DFT results

crystal, symmetry, system, theory, remark, result
ordered Hf₀.₅Zr₀.₅O₂, "Pc, No. 7", "Nᵢ, polar orthorhombic phase, Hf and Zr in alternate (001) planes, charge 0, spin 1/2, about C1 symmetry, nucleus: O with 1 N at 1.34 Å, 2 Zr at 2.10 to 2.16 Å and 1 Hf at 2.74 Å, 1.34 Å from the atom with the most spin", hybrid DFT (HSE06), -, isotropic hyperfine interaction with the oxygen-17 nucleus -19.2 MHz; b(¹⁷O) in A∥ = a + 2b -33.9 MHz; ¹⁷O nuclear quadrupole coupling e²Qq/h -9.68 MHz; quadrupolar asymmetry parameter ηQ 0.39; spin-up minus spin-down electron count in the atom's Voronoi cell 0.185 electrons; s contribution to the site's PAW-sphere spin magnetisation 0.003 electrons
baddeleyite-type hafnium oxide, -, "Nᵢ, charge 0, spin 1/2, about C1 symmetry, nucleus: O with 1 N at 1.39 Å and 3 Hf at 2.17 to 2.30 Å, 1.39 Å from the atom with the most spin", r²SCAN on HSE06 geometries, in a test radical the isotropic part was over 25% off the all-electron value, isotropic hyperfine interaction with the oxygen-17 nucleus -31.7 MHz; b(¹⁷O) in A∥ = a + 2b -34.3 MHz
zincite (zinc oxide), -, "Cu_{Zn}–V_{Zn} pair, charge 0, spin 3/2, about C1 symmetry, nucleus: O with 1 Cu at 1.94 Å and 3 Zn at 1.94 to 2.01 Å, 1.94 Å from the atom with the most spin", PBEsol on HSE06 geometries, another electronic state than HSE06's; sensitive to the k-mesh, isotropic hyperfine interaction with the oxygen-17 nucleus -4.25 MHz; b(¹⁷O) in A∥ = a + 2b 1.84 MHz; spin-up minus spin-down electron count in the atom's Voronoi cell 0.153 electrons
sapphire (alumina), -, "Nᵢ, charge 0, spin 1/2, about C1 symmetry, nucleus: O with 4 Al at 1.86 to 1.99 Å, 2.52 Å from the atom with the most spin", DD-PBE0 on HSE06 geometries, -, isotropic hyperfine interaction with the oxygen-17 nucleus -4.71 MHz; b(¹⁷O) in A∥ = a + 2b -1.82 MHz; ¹⁷O nuclear quadrupole coupling e²Qq/h 2.19 MHz; spin-up minus spin-down electron count in the atom's Voronoi cell 0.009 electrons
InGaZnO₄ (IGZO), "P2/m, No. 10", "S_{O}, Ga and Zn ordered in rows, charge +1, spin 1/2, on the O site with 2 Ga and 2 Zn at a mean 2.03 Å, about Cs symmetry, nucleus: O with 1 Ga at 1.87 Å and 2 Zn at 1.99 to 2.00 Å, 2.78 Å from the atom with the most spin, mean of 2 alike", DD-PBE0 on HSE06 geometries, this charge is never the stable one, isotropic hyperfine interaction with the oxygen-17 nucleus -29.3 MHz; b(¹⁷O) in A∥ = a + 2b -15.7 MHz; ¹⁷O nuclear quadrupole coupling e²Qq/h 3.57 MHz; spin-up minus spin-down electron count in the atom's Voronoi cell 0.092 electrons
alpha-quartz silica, "P3₂21, No. 154", "Al_{Si}–Cuᵢ pair, charge -1, spin 1/2, about C2 symmetry, nucleus: O with 1 Si at 1.60 Å, 1 Al at 1.75 Å and 1 Cu at 2.07 Å, 2.07 Å from the atom with the most spin, mean of 2 alike", r²SCAN on HSE06 geometries, this charge is never the stable one; in a test radical the isotropic part was over 25% off the all-electron value, isotropic hyperfine interaction with the oxygen-17 nucleus -20.8 MHz; b(¹⁷O) in A∥ = a + 2b -2.39 MHz
4H-silicon carbide, "P6₃mc, No. 186", "B_{Si}–O_{C} pair, 4H polytype, charge 0, spin 1/2, on the hexagonal site of C and the quasi-cubic site of Si, about Cs symmetry, nucleus: O with 3 Si at 1.83 to 1.85 Å, part of the defect, 2.79 Å from the atom with the most spin", r²SCAN on HSE06 geometries, in a test radical the isotropic part was over 25% off the all-electron value, isotropic hyperfine interaction with the oxygen-17 nucleus -89.2 MHz; b(¹⁷O) in A∥ = a + 2b -1.39 MHz
anatase titanium dioxide, "I4₁/amd, No. 141", "Fe_{Ti}, charge +2, spin 2, about Cs symmetry, nucleus: O with 1 Fe at 1.84 Å and 2 Ti at 1.98 Å, 1.84 Å from the atom with the most spin", hybrid DFT (HSE06), "a lower, rearranged state exists", isotropic hyperfine interaction with the oxygen-17 nucleus -2.76 MHz; b(¹⁷O) in A∥ = a + 2b -4.90 MHz; ¹⁷O nuclear quadrupole coupling e²Qq/h -5.20 MHz; quadrupolar asymmetry parameter ηQ 0.55; spin-up minus spin-down electron count in the atom's Voronoi cell 0.010 electrons; s contribution to the site's PAW-sphere spin magnetisation 0.001 electrons
sinoite (disilicon dinitride oxide), -, "Fe_{Si}, charge -1, spin 5/2, about C1 symmetry, nucleus: O with 1 Si at 1.58 Å and 1 Fe at 1.82 Å, 1.82 Å from the atom with the most spin", r²SCAN on HSE06 geometries, in a test radical the isotropic part was over 25% off the all-electron value, isotropic hyperfine interaction with the oxygen-17 nucleus -17.4 MHz; b(¹⁷O) in A∥ = a + 2b -1.79 MHz
HfSiO₄ (hafnium silicate), "I4₁/amd, No. 141", "N_{O}–Hᵢ pair, charge +1, spin 1/2, about C1 symmetry, nucleus: O with 1 Si at 1.64 Å and 2 Hf at 2.12 to 2.31 Å, 2.77 Å from the atom with the most spin", PBEsol on HSE06 geometries, this charge is never the stable one, isotropic hyperfine interaction with the oxygen-17 nucleus -4.12 MHz; b(¹⁷O) in A∥ = a + 2b -6.13 MHz; spin-up minus spin-down electron count in the atom's Voronoi cell 0.037 electrons
β-gallium oxide, -, "Fe_{Ga}, charge 0, spin 5/2, on the Ga site with 6 O at a mean 2.00 Å, about Cs symmetry, nucleus: O with 3 Ga at 1.86 to 2.07 Å and 1 Fe at 2.12 Å, 2.12 Å from the atom with the most spin, mean of 2 alike", r²SCAN on HSE06 geometries, in a test radical the isotropic part was over 25% off the all-electron value, isotropic hyperfine interaction with the oxygen-17 nucleus -10.7 MHz; b(¹⁷O) in A∥ = a + 2b -2.74 MHz
bixbyite indium oxide, -, "Si_{In}–Oᵢ pair, charge 0, spin 1/2, on the In site with 6 O at a mean 2.19 Å, about C1 symmetry, nucleus: O with 3 In at 2.07 to 2.25 Å and 1 O at 2.09 Å, part of the defect and with the most spin", r²SCAN on HSE06 geometries, this charge is never the stable one; in a test radical the isotropic part was over 25% off the all-electron value, isotropic hyperfine interaction with the oxygen-17 nucleus -96.3 MHz; b(¹⁷O) in A∥ = a + 2b -105 MHz